We ran SevenNet-0 (machine-learned potential) on PdNiGeSi (space group Pmm2, orthorhombic) and found that its bulk modulus is 149 GPa. When Sc₃In₂GaN₆ (space group P3m1, trigonal) is calculated with PET-OMAD-S (machine-learned potential), the bulk modulus is 140 GPa. We ran PBEsol on Al4P2AsSb (space group Pmm2) and found that its bulk modulus is 73 GPa. We ran PBEsol on KNa3H4 (space group Pm-3m) and found that its bulk modulus is 21 GPa.